DFT results

| crystal | space group | theory | ΔEf [eV per atom] |
|---|---|---|---|
| CaS5Sr4 | I4/mmm, #139 | r²SCAN | -2.45 |
| Cd3STe2 | P3m1, #156 | PET-OMAD-S (machine-learned potential) | -0.42 |